formula	space group	system	theory	remark	result
rhombohedral ZrHf2Al4C6	R3m	-	r2SCAN+SOC	-	electronic density of states near the Fermi level (within about 0.4 eV) 0.118 states/eV per atom
monoclinic Ni8PtCoMn2	P2/m	Al at the Ni position (site 2 of 5), 6.25% Al doping	SOGGA11	-	electronic density of states near the Fermi level (within about 0.4 eV) 1.456 states/eV per atom; spin polarization near the Fermi level -4.28 %; total spin magnetic moment of the cell 21.3 Bohr magnetons; maximum local spin moment 2.947 Bohr magnetons
trigonal In2RhMg6	P31m	-	DFT (PBEsol)	doubtful	electronic density of states near the Fermi level (within about 0.4 eV) 0.377 states/eV per atom
rhombohedral CrMo7	R-3m	neutral antisite Mo on the Cr sublattice, supercell of 32 atoms	mBEEF	-	electronic density of states near the Fermi level (within about 0.4 eV) 0.655 states/eV per atom
monoclinic Pd3Ni5B4	Cm	-	r2SCAN meta-GGA	-	electronic density of states near the Fermi level (within about 0.4 eV) 0.426 states/eV per atom
tetragonal MoTaN	P4/nmm	Ag at the Mo position, 12.5% Ag doping	DFT-LDA	-	electronic density of states near the Fermi level (within about 0.4 eV) 0.393 states/eV per atom
Ni4TeSSe6	Cm	-	DFT-LDA	-	electronic density of states near the Fermi level (within about 0.4 eV) 0.503 states/eV per atom
cubic BiZr	P213	neutral antisite Bi on the Zr sublattice, supercell of 32 atoms	DFT (PBEsol)	-	electronic density of states near the Fermi level (within about 0.4 eV) 0.520 states/eV per atom
orthorhombic In4AlP3Sb2	Imm2	-	DFT (PBEsol)	-	electronic density of states near the Fermi level (within about 0.4 eV) 0.030 states/eV per atom; ΔH_mix relative to In5P3Sb2 (Imm2) and Al5P3Sb2 (Imm2) -4.711 meV per atom
triclinic Mo2Sc2C3	P-1	-	HSE06 hybrid DFT	-	electronic density of states near the Fermi level (within about 0.4 eV) 0.261 states/eV per atom
orthorhombic Al2NiCo7Sc2	Cmm2	closely spaced impurity pair	optPBE-vdW	-	electronic density of states near the Fermi level (within about 0.4 eV) 1.190 states/eV per atom; spin polarization near the Fermi level -41.26 %; total spin magnetic moment of the cell 12.14 Bohr magnetons; maximum local spin moment 1.037 Bohr magnetons
Bi3Se4	R-3m	P substituting for Se (6-fold site), 1 in 16	rVV10	-	electronic density of states near the Fermi level (within about 0.4 eV) 0.363 states/eV per atom